Calculated properties

Pt7Mn (Fm-3m, cubic) | r²SCAN+rVV10 | E_f: -0.27 eV/atom
AlCo2Sc2 (Immm, orthorhombic) | DFT (r2SCAN) | E_f: -0.37 eV/atom
InSb2Te4 (R-3m, rhombohedral) | vdW-DF3-opt2 | E_f: -0.15 eV/atom
Sc6O (P-31m, trigonal) | DFT-PBEsol | E_f: -0.88 eV/atom
Ga3CuMg3 (Imm2, orthorhombic) | DFT (r2SCAN) | E_f: -0.15 eV/atom
AlSmSrO4 (I4mm, tetragonal) | DFT (r2SCAN) | E_f: -3.44 eV/atom
Cs3In2I7 (C2/m) | r²SCANh | E_f: -1.22 eV/atom
pyrochlore gadolinium hafnate | r²SCAN+rVV10 | E_f: -3.86 eV/atom
In16PbAs15 (I-43m), no spin | r²SCAN+rVV10 | E_f: -0.30 eV/atom
Zr2Ta3Ge4 (P21/c) | DFT (r2SCAN) | E_f: -0.68 eV/atom
Ga2CdTe3 (P1, triclinic), treated as non-magnetic | r²SCAN+rVV10 | E_f: -0.23 eV/atom
Mg2SbN3 (C2/m, monoclinic), treated as non-magnetic | DFT (r2SCAN) | E_f: -0.53 eV/atom
oxygen difluoride (Pnma, orthorhombic) | r²SCAN+rVV10 | E_f: -0.03 eV/atom
Ag2HgSnTe2S2 (C2) | DFT (r2SCAN) | E_f: -0.23 eV/atom
NiMg3O4 (Pm-3m, cubic) | hybrid DFT (HSE06) | E_f: -2.48 eV/atom
α-zirconium sulphate | DFT (r2SCAN) | E_f: -2.04 eV/atom; vs experiment: formation enthalpy = -2217.1 kJ/mol (298 K)
lanthanum copper oxysulfide (P4/nmm, tetragonal) | DFT (r2SCAN) | E_f: -2.27 eV/atom
SnZr6Mg (P-6m2, hexagonal) | DFT-PBEsol | E_f: -0.21 eV/atom
PbPd8 (I4/mmm, tetragonal) | DFT (r2SCAN) | E_f: -0.14 eV/atom
TiOsP (P-62m) | DFT (r2SCAN) | E_f: -0.91 eV/atom
V-phase AlSc2Si2, treated as non-magnetic | r²SCAN+rVV10 | E_f: -0.76 eV/atom
MgAu2F8 (P21/c) | DFT (r2SCAN) | E_f: -1.92 eV/atom
Hf3C2N (P-3m1, trigonal) | r²SCAN+rVV10 | E_f: -1.48 eV/atom
ordered Cd0.25Zn0.75O (Pmn2_1, orthorhombic) | DFT (r2SCAN) | E_f: -1.51 eV/atom
CdCu2GeSe3S (Cm, monoclinic) | DFT (r2SCAN) | E_f: -0.44 eV/atom
Mg2HgS3 (Fdd2) | hybrid DFT (HSE06) | E_f: -1.13 eV/atom
BeTa4B3 (Pmm2, orthorhombic) | DFT (r2SCAN) | E_f: -0.77 eV/atom
stannite HgCu2GeS4 (I-42m, tetragonal) | r²SCAN+rVV10 | E_f: -0.39 eV/atom
Mn3K2F8 (C2/m, monoclinic) | r²SCAN+U | E_f: -2.97 eV/atom
ScBiS2 (P2_1/m, monoclinic) | r²SCANh | E_f: -1.44 eV/atom
Nb5Ge3 (I4/mcm) | DFT (r2SCAN) | E_f: -0.56 eV/atom
ScNb4C4 (I4/m) | DFT (r2SCAN) | E_f: -0.74 eV/atom